DFT results

Compound  Space group  System  Theory  Remark  E_f [eV]
InAlO3  C2/m  neutral Al vacancy, 30-atom cell, from the pure elements  PET-OMat-S (machine-learned potential)  -  12.05
TiNb2MoSi8  C222  neutral Nb vacancy, 24-atom cell, from the pure elements  MS2  doubtful: it includes the strain energy of another functional's geometry  3.14
zinc-blende GaN  F-43m  neutral H interstitial, 32-atom cell, Ga-rich  RPBE+D3  doubtful: it includes the strain energy of another functional's geometry  2.74
monoclinic Ga₂BP₃  No. 9  neutral B interstitial (Bᵢ), vs. pure elements, 36 atoms/cell  DFT (LDA)  doubtful  3.22
hexagonal TaTiB₄ (tantalum titanium boride)  No. 191  neutral B vacancy (V(B)), vs. pure elements, 24 atoms/cell  DFT-PBE  doubtful: it includes the strain energy of another functional's geometry  1.18
Sb4S3Se3  Pm  neutral S vacancy (site 2 of 6), 40-atom cell, from the pure elements  r²SCAN+D3(BJ)  -  1.73
orthorhombic Mg₆CuSb (magnesium copper antimonide)  No. 38  neutral Cu on the Sb site (Cu(Sb)), vs. pure elements, 32 atoms/cell  DFT-PBEsol  -  0.94
In2Ga3As5  Cm  neutral As vacancy (site 2 of 5), 40-atom cell, from the pure elements  MACE-MPA-0 (machine-learned potential)  -  1.60
trigonal InGaN₂ (indium gallium nitride)  No. 156  neutral Ga interstitial (Gaᵢ), vs. pure elements, 48 atoms/cell  PBE+D3(BJ)  doubtful: it includes the strain energy of another functional's geometry  5.22
hexagonal WMoS₂Se₂  No. 187  neutral S interstitial (Sᵢ), vs. pure elements, 24 atoms/cell  DFT (LDA)  doubtful: it includes the strain energy of another functional's geometry  2.46
Pt5ZnP  P4/mmm  neutral Pt interstitial, 28-atom cell, from the pure elements  DFT-PBE  -  3.52
rhombohedral Mn₂SSe  No. 166  neutral Se on the Mn site (Se(Mn)), vs. pure elements, 28 atoms/cell  PET-OMat-S (machine-learned potential)  -  1.48
trigonal tellurium  -  neutral F interstitial defect (Fᵢ), vs. pure elements, 27 atoms/cell  DFT-PBE  doubtful  -1.41
rhombohedral intermetallic Li₃InGa  No. 160  neutral Li vacancy (V(Li)) (next to 3 Ga, 4 In and 7 Li), vs. pure elements, 35 atoms/cell  vdW-DF-C09  doubtful: it includes the strain energy of another functional's geometry  0.93
hexagonal In₂GaAlO₆ (indium gallium aluminum oxide)  No. 187  neutral Li interstitial defect (Liᵢ), vs. pure elements, 30 atoms/cell  RPBE  doubtful: it includes the strain energy of another functional's geometry  1.05
tetragonal Cu₄TiP₂As₂  No. 123  neutral As on the Ti site (As(Ti)), vs. pure elements, 36 atoms/cell  DFT-r2SCAN  doubtful: it includes the strain energy of another functional's geometry  4.27
monoclinic Ti₄Mo₄C₅ (titanium molybdenum carbide)  No. 8  neutral C vacancy (V(C)) (site 1 of 4), vs. pure elements, 26 atoms/cell  DFT-r2SCAN  doubtful: it includes the strain energy of another functional's geometry  2.22
trigonal HfZrMoN₃ (hafnium zirconium molybdenum nitride)  No. 156  neutral N vacancy (V(N)) (site 1 of 6), vs. pure elements, 48 atoms/cell  PET-OMAD-S (machine-learned potential)  -  3.48
α-trisilicon tetranitride  -  neutral Si vacancy (V(Si)) (site 2 of 2), Si-rich limit, 28-atom supercell  SCAN  doubtful: it includes the strain energy of another functional's geometry  11.59
tetragonal SnSi₃Ge₄  No. 115  neutral Ge on the Sn site (Ge(Sn)), vs. pure elements, 32 atoms/cell  PET-OMat-S (machine-learned potential)  -  -0.25
rhombohedral ZnInAlO₄ (zinc indium aluminum oxide)  No. 160  neutral Zn vacancy (V(Zn)), vs. pure elements, 49 atoms/cell  DFT-PBEsol  doubtful: it includes the strain energy of another functional's geometry  6.53
tetragonal Ba₂TiPbO₆ (barium titanium lead oxide)  No. 99  neutral F interstitial defect (Fᵢ), vs. pure elements, 30 atoms/cell  SevenNet-l3i5 (machine-learned potential)  -  -0.79
α-ditantalum carbide  -  neutral H interstitial defect (Hᵢ), Ta-rich limit, 27-atom supercell  DFT-PBEsol  -  -0.44
CoTe2  Pnnm  neutral C interstitial, 24-atom cell, Te-rich  DFT-r2SCAN  -  4.09